Calculated properties

r2SCAN+D3(BJ)-ATM gives TlGaCl5F (P1, #1) (remark: doubtful: it includes the strain energy of another functional's geometry) a mixing energy relative to TlGaF6 and TlGaCl6 in the R-3 structure of 28.09 meV/atom.